Computed values

Crystal  System  Functional  Remark  Result
free pair of neutral copper and arsenic atoms  lowest state identified, spin-unrestricted SCF  scalar-relativistic r2SCAN  -  net number of unpaired electrons at 1.2 Å 2; net number of unpaired electrons at 1.3 Å 2; net number of unpaired electrons at 1.4 Å 2; net number of unpaired electrons at 1.5 Å 2; net number of unpaired electrons at 1.6 Å 2; net number of unpaired electrons at 1.8 Å 2
free pair of neutral xenon and rhenium atoms  lowest state identified, spin-unrestricted SCF  scalar-relativistic LDA  unlike r2SCAN's  net number of unpaired electrons at 0.7 Å 1; net number of unpaired electrons at 1.3 Å 1; net number of unpaired electrons at 1.4 Å 1; net number of unpaired electrons at 2.2 Å 3
an isolated pair of neutral Be and Xe atoms  lowest electronic state found, spin-unrestricted  scalar-relativistic CCSD(T)  unlike r2SCAN's  net number of unpaired electrons at 0.45 Å 0.00; net number of unpaired electrons at 0.9 Å 0.00; net number of unpaired electrons at 1 Å 0.00; net number of unpaired electrons at 1.1 Å 0.00; net number of unpaired electrons at 1.6 Å 0.00
an isolated pair of neutral Ti and Ta atoms  lowest electronic state found, spin-unrestricted  scalar-relativistic r2SCAN  spin-contaminated, so the true ground state's may differ  net number of unpaired electrons at 1.5 Å 1; net number of unpaired electrons at 1.6 Å 1
free pair of neutral rubidium and tin atoms  lowest state identified, spin-unrestricted SCF  scalar-relativistic LDA  unlike r2SCAN's  net number of unpaired electrons at 0.7 Å 1
an isolated pair of neutral Al and Ti atoms  lowest electronic state found, spin-unrestricted  scalar-relativistic MP2  unlike r2SCAN's  net number of unpaired electrons at 1.8 Å 1
free pair of neutral argon and hafnium atoms  lowest state identified, spin-unrestricted SCF  scalar-relativistic LDA  unlike r2SCAN's  net number of unpaired electrons at 0.4 Å 0.00; net number of unpaired electrons at 1 Å 0.00; net number of unpaired electrons at 1.1 Å 2; net number of unpaired electrons at 1.2 Å 2; net number of unpaired electrons at 1.3 Å 2; net number of unpaired electrons at 1.4 Å 2
free pair of neutral aluminum and iodine atoms  lowest state identified, spin-unrestricted SCF  scalar-relativistic r2SCAN  -  net number of unpaired electrons at 0.25 Å 0.00; net number of unpaired electrons at 0.3 Å 0.00; net number of unpaired electrons at 0.35 Å 0.00; net number of unpaired electrons at 0.4 Å 2; net number of unpaired electrons at 0.45 Å 4; net number of unpaired electrons at 0.5 Å 2
free pair of neutral calcium and selenium atoms  lowest state identified, spin-unrestricted SCF  scalar-relativistic Hartree-Fock  unlike r2SCAN's  net number of unpaired electrons at 1.3 Å 2; net number of unpaired electrons at 1.6 Å 2
an isolated pair of neutral Li and Cs atoms  lowest electronic state found, spin-unrestricted  scalar-relativistic r2SCAN  -  net number of unpaired electrons at 0.35 Å 2; net number of unpaired electrons at 0.4 Å 2; net number of unpaired electrons at 0.45 Å 0.00; net number of unpaired electrons at 0.5 Å 0.00; net number of unpaired electrons at 0.6 Å 2; net number of unpaired electrons at 0.7 Å 2
an isolated pair of neutral Ti and Tc atoms  lowest electronic state found, spin-unrestricted  scalar-relativistic r2SCAN  -  net number of unpaired electrons at 0.25 Å 1; net number of unpaired electrons at 0.3 Å 1; net number of unpaired electrons at 0.35 Å 3; net number of unpaired electrons at 0.4 Å 3; net number of unpaired electrons at 0.45 Å 1; net number of unpaired electrons at 0.5 Å 1
free pair of neutral fluorine and iron atoms  lowest state identified, spin-unrestricted SCF  scalar-relativistic CCSD(T)  unlike r2SCAN's  net number of unpaired electrons at 0.4 Å 1